Ni<sub>3</sub>GeTe<sub>2</sub>, sheet, parallel-stacked bilayer, Te on top of Ge
functional: OFR2
WF: 4.26 eV

CdHgTe2 (P3m1), 1 + 1 superlattice
functional: SCAN
volume per atom: 34.3 A^3/atom

orthorhombic YSeS (Pmmn, #59), m/n superlattice, m = 2, n = 2
functional: r²SCAN
reciprocal of the direction-averaged inverse hole effective mass: 0.460 m0
median optical transition energy: 5.436 eV

trigonal TiMoS<sub>2</sub>TeSe (P3m1, #156), m/n superlattice, m = 1, n = 1
functional: DFT-LDA
DOS near E<sub>F</sub> (about ±0.4 eV): 0.354 states/eV per atom

hexagonal LiTaO<sub>2</sub> (P6<sub>3</sub>/mmc, #194)
functional: MACE-MPA-0 (machine-learned potential)
C<sub>44</sub>: 72.27 GPa
highest Γ-point phonon frequency of the simulation cell: 573.7 cm⁻¹
Poisson's ratio from the Hill-averaged bulk and shear moduli: 0.262
polycrystalline longitudinal sound velocity: 5.712 km/s
transverse sound velocity v<sub>t</sub> of the polycrystalline aggregate: 3.244 km/s
elastic Debye temperature θ<sub>D</sub>: 500.7 K

orthorhombic Y<sub>6</sub>HfTiO<sub>2</sub> (Pmma, #51), m/n superlattice, m = 2, n = 2
functional: r²SCAN
remark: doubtful: the cells may be in different spin or electronic states, so their differences needn't come from the stated change
DOS near E<sub>F</sub> (about ±0.4 eV): 1.125 states/eV per atom

Nb5Cr (Cmmm)
functional: optPBE-vdW
calculated band gap: 0.00 eV

orthorhombic CuAgP<sub>2</sub>N<sub>4</sub> (P222<sub>1</sub>, #17), m/n superlattice, m = 2, n = 2
functional: PET-OMat-S+D3(BJ) (machine-learned potential)
volume per atom: 10.3 A^3/atom

rhombohedral Hf<sub>2</sub>Zr<sub>2</sub>CuZnGa<sub>2</sub> (R3m, #160), m/n superlattice, m = 4, n = 4
functional: optB88-vdW
remark: doubtful: it includes the strain energy of another functional's geometry
ΔE<sub>f</sub>: -0.30 eV per atom

orthorhombic Sc<sub>3</sub>TiNiPt (Pmma, #51), m/n superlattice, m = 2, n = 2
functional: r²SCAN
volume per atom: 18.0 A^3/atom

orthorhombic UCo<sub>2</sub>Ni<sub>2</sub>Sn (Imm2, #44), m/n superlattice, m = 1, n = 1
functional: PBEsol+SOC
DOS near E<sub>F</sub> (about ±0.4 eV): 1.417 states/eV per atom

monoclinic IrSnS (P2<sub>1</sub>/c, #14)
functional: HSE
mean interatomic distance between sulfur and its 4 nearest neighbouring atoms: 2.421 Å